First-principles data

LDA run on Ca1 F4 Mg1 (I41md) finished: ΔE_mix vs. P42/mnm MgF2 and P42/mnm CaF2 = 35.49 meV atom⁻¹